{"compound": "triclinic Hf2Sn4Nb2O13", "space_group": "P1", "method": "r2SCANh", "heat of formation [eV/atom]": -2.55}
{"compound": "orthorhombic CoNi5Si3", "space_group": "Pnma", "method": "r2SCAN", "volumetric mass density [g/cm³]": 7.58, "decomposition energy ΔEd (compound minus competing phases) [meV atom⁻¹]": 0, "density of states at the Fermi energy [per eV per atom]": 0.38}
{"compound": "rhombohedral boron subarsenide", "space_group": "R-3m", "method": "the RPA on formation and cohesion (on r2SCAN's orbitals)", "atomisation energy per atom within the random phase approximation (RPA) [eV/atom]": 5.41}
{"compound": "Cu2BeGeSe4", "space_group": "I-4", "method": "r2SCAN+rVV10", "modulus of elasticity in shear [GPa]": 37, "elastic modulus [GPa]": 94}
{"compound": "trigonal Re2TcO6 (11-20) surface", "space_group": "P-31m", "method": "r2SCAN", "surface formation energy [J/m²]": 1.89}
{"compound": "CsCl-type thorium nitride", "method": "r2SCAN", "heat of formation [eV/atom]": -0.94, "lab value": "ThN (cubic, Fm-3m): formation enthalpy -378.7 kJ/mol, or -1.962 eV/atom (298 K)"}
{"compound": "monoclinic Nb2VO7", "space_group": "P21/c", "method": "r2SCAN+U+rVV10", "remark": "the magnetic order is undecided", "net magnetic moment μ [μB/atom]": 0.10}
{"compound": "tetragonal SrTmCuFeO5 (101) surface", "space_group": "P4mm", "method": "r2SCAN+U", "remark": "may be polar", "surface formation energy [J/m²]": 1.12}
{"compound": "tetragonal Ba2Fe3CdAs4", "space_group": "P4/nmm", "method": "PBEsol", "net magnetic moment μ [μB/atom]": 0.00}
{"compound": "tetragonal Cs2ErInBr6", "space_group": "I4/m", "method": "r2SCAN+rVV10", "remark": "4f moments left out", "net magnetic moment μ [μB/atom]": 0.00}
{"compound": "trigonal LiMgCo3Sn3", "space_group": "P-3m1", "system": "double counting: fixed, bands: r2scan, kelvin: 600", "method": "r2SCAN+DMFT at 600 K with a fixed double counting, paramagnetic", "DMFT gap in the paramagnetic phase [eV]": 0.0, "largest persistent on-site moment along one axis in the paramagnetic DMFT solution [Bohr magnetons]": 0.45, "maximum DMFT instantaneous local moment √⟨m_z²⟩ [Bohr magnetons]": 1.44}
{"compound": "tetragonal LiMnAs", "space_group": "P4/nmm", "method": "r2SCAN+rVV10", "heat of formation [eV/atom]": -0.58}
{"compound": "monoclinic HfRu2Te6", "space_group": "Pc", "method": "r2SCAN+rVV10", "volume per atom [Å^3/atom]": 25.3}
{"compound": "Ti4MnNi3Pb2Sb2", "space_group": "Cmm2", "method": "PBEsol", "volume per atom [Å^3/atom]": 17.4}
{"compound": "orthorhombic ZrSi3", "space_group": "Cmcm", "system": "spin-unpolarized", "method": "r2SCAN", "volumetric mass density [g/cm³]": 4.29, "atomization energy per atom [eV/atom]": 5.22, "density of states at the Fermi energy [per eV per atom]": 0.412}
{"compound": "MnTaNb2S6", "space_group": "P1", "method": "r2SCAN+rVV10", "net magnetic moment μ [μB/atom]": 0.00}
{"compound": "orthorhombic Fe7Al8", "space_group": "Cmmm", "method": "r2SCAN", "net magnetic moment μ [μB/atom]": 0.09}
{"compound": "orthorhombic Ca2TiO4", "space_group": "Pnma", "system": "spin-unpolarized", "method": "r2SCAN", "volumetric mass density [g/cm³]": 3.08, "atomization energy per atom [eV/atom]": 6.27}
{"compound": "tetragonal V3O4", "space_group": "I41/amd", "method": "HSE06", "heat of formation [eV/atom]": -2.69}
{"compound": "monoclinic ytterbium pyrosilicate", "space_group": "C2/m", "method": "r2SCAN", "volumetric mass density [g/cm³]": 6.14, "decomposition energy ΔEd (compound minus competing phases) [meV atom⁻¹]": -31, "atomization energy per atom [eV/atom]": 6.32, "lab value": "density 6.15 g/cm³ (keiviite, monoclinic, thortveitite group)"}
{"compound": "cubic Ca2MnAl3", "space_group": "P4332", "method": "r2SCAN", "heat of formation [eV/atom]": -0.28}
{"compound": "tetragonal CuGe2O5", "space_group": "I4/mcm", "method": "r2SCAN", "volume per atom [Å^3/atom]": 11.2}
{"compound": "SrScO2", "space_group": "C2/c", "method": "r2SCAN", "volumetric mass density [g/cm³]": 3.68, "decomposition energy ΔEd (compound minus competing phases) [meV atom⁻¹]": 45, "atomization energy per atom [eV/atom]": 6.02, "density of states at the Fermi energy [per eV per atom]": 0.08}
{"compound": "rhombohedral copper(I) ferrite", "space_group": "R3c", "method": "r2SCAN+U", "volumetric mass density [g/cm³]": 4.04, "decomposition energy ΔEd (compound minus competing phases) [meV atom⁻¹]": 178, "lab value": "CuFeO2 (delafossite, R-3m): density 5.41 g/cm³ (natural mineral)"}
{"compound": "monoclinic BaSnNbN3", "space_group": "C2", "method": "r2SCAN", "volume per atom [Å^3/atom]": 19.2}
{"compound": "tetragonal Mn2Co4GeP", "space_group": "I41/amd", "method": "r2SCAN", "computed band gap [eV]": 0.00}
{"compound": "tetragonal Mn2BeSi3", "space_group": "P4mm", "method": "r2SCAN", "modulus of elasticity in shear [GPa]": 188, "elastic modulus [GPa]": 438}
{"compound": "Nd2Cu3O6", "space_group": "C2/m", "method": "r2SCAN+U", "bulk modulus B [GPa]": 157}
{"compound": "monoclinic Na2RuTaO6", "space_group": "P21/c", "method": "r2SCAN", "bulk modulus B [GPa]": 147}
{"compound": "NbInSn", "space_group": "P-1", "method": "r2SCAN", "heat of formation [eV/atom]": -0.11}
{"compound": "rhombohedral Ni6Ir", "space_group": "R-3", "system": "spin-unpolarized", "method": "r2SCAN", "volume per atom [Å^3/atom]": 11.0}
{"compound": "Cu2CTe3", "space_group": "P3121", "method": "r2SCAN+rVV10", "net magnetic moment μ [μB/atom]": 0.00}